Simulation summary

With DFT (r2SCAN), we obtain for tetragonal Rb2CaCl2I2 in No. 139 an elastic constant C13 of 5.83 GPa, an elastic constant C33 of 27.94 GPa, an elastic constant C44 of 4.59 GPa, a polycrystalline Poisson's ratio ν (Hill average) of 0.279, a polycrystalline longitudinal sound velocity of 2.947 km/s and an aggregate shear-wave velocity VS of 1.632 km/s.

Calculations on rhombohedral magnesium thioaluminate (MgAl2S4) in No. 166 with rev-vdW-DF2 yield an elastic constant C13 of 15.40 GPa, an elastic constant C33 of 53.32 GPa, an elastic constant C44 of 12.96 GPa and a polycrystalline Poisson's ratio ν (Hill average) of 0.273.

With DFT (r2SCAN), we obtain for tetragonal MgAu2CoC in No. 123 an elastic constant C13 of 90.42 GPa, an elastic constant C33 of 276.1 GPa, an elastic constant C44 of 32.43 GPa, a maximum site-projected spin moment of 1.508 μ_B, a polycrystalline Poisson's ratio ν (Hill average) of 0.382 and a polycrystalline longitudinal sound velocity of 3.979 km/s.

Calculations on tetragonal Mg2LiAlSe4 in No. 121 with DFT (PBEsol) yield an elastic constant C13 of 38.34 GPa, an elastic constant C33 of 54.20 GPa, an elastic constant C44 of 24.05 GPa, a polycrystalline Poisson's ratio ν (Hill average) of 0.337, a polycrystalline longitudinal sound velocity of 4.366 km/s and an aggregate shear-wave velocity VS of 2.164 km/s.